Computed values

## orthorhombic CrB4(110) (Immm), 9.7 Å film
DFT (LDA) results
vacuum work function: 5.51 eV

## Zr8S8Te5Se3, isolated sheet
DFT (PBE) results
remark: doubtful
vacuum work function: 4.85 eV

## monoclinic VMnSi4(100) (C2/m), 3.8 Å film
DFT (PBEsol) results
vacuum work function: 4.46 eV

## HfMoN2 (P-6m2), (11-20) surface, 5.9 Å film
DFT (PBEsol) results
vacuum work function: 4.00 eV

## tetragonal TiAg(100) (P4/nmm), 7.1 Å film
DFT (LDA) results
vacuum work function: 3.96 eV

## hexagonal SrAs(10-10) (P-62m), 7.1 Å film
DFT (PBEsol) results
vacuum work function: 2.92 eV

## tetragonal Pd4S(100) (P-421c), 10.2 Å film
DFT (PBEsol) results
vacuum work function: 4.88 eV

## HfZrSi2 (Pmc21), (010) surface, 5.2 Å film
DFT (PBE) results
vacuum work function: 4.10 eV

## rhombohedral Hf2Zr2CN3(11-20) (R3m), 6.4 Å film
DFT (PBEsol) results
vacuum work function: 3.28 eV

## FeRu (Fd-3m), (001) surface, 3.7 Å film
r2SCAN+rVV10 results
remark: not the ground state
vacuum work function: 4.69 eV

## WMoSi4 (C2/m), (100) surface, 15.7 Å film
DFT (PBEsol) results
vacuum work function: 4.59 eV

## trigonal NiTeSe(11-20) (P3m1), 7.4 Å film
DFT (PBEsol) results
vacuum work function: 4.82 eV

## trigonal LiAg2(0001) (P-3m1), 20.5 Å film
RPBE results
vacuum work function: 3.81 eV

## α-Sr2CrO4(001), 6.4 Å film
DFT (PBE) results
vacuum work function: 2.67 eV

## As (Cmce), sheet, 5 layers
rev-vdW-DF2 results
remark: doubtful
vacuum work function: 4.52 eV
lab value: As (R-3m): work function = 4.72 eV (photoelectric)

## ThCr2Si2-type BaPd2As2(100), 6.8 Å film
DFT (PBE) results
vacuum work function: 3.72 eV

## monoclinic ZrSnSe4 (P2/m), isolated sheet, 2 layers
PBE+D3(BJ) results
vacuum work function: 5.82 eV

## tetragonal RuCoAl2(110) (P4/mmm), 4.1 Å film
DFT (PBEsol) results
vacuum work function: 4.74 eV

## WRuO4 (Cmmm), (100) surface, 10.2 Å film
PW91 results
vacuum work function: 5.71 eV

## orthorhombic PdNi(100) (Pmmn), 6.7 Å film
DFT (PBE) results
vacuum work function: 4.52 eV

## GaAl2, (001) slab, about 9 Å thick ({111} on the underlying cubic axes), with Cd for the outermost Al
DFT (LDA) results
vacuum work function: 4.17 eV

## NbN, (10-10) slab, about 10 Å thick, with Ta for the outermost Nb
DFT (PBEsol) results
vacuum work function: 4.14 eV

## Cu2Sb-type MnAlGe(100) (P4/nmm), 3.8 Å film
DFT (PBEsol) results
vacuum work function: 4.53 eV

## TiVO4 (Cmmm), (010) surface, 6.5 Å film
DFT (PBEsol) results
vacuum work function: 5.17 eV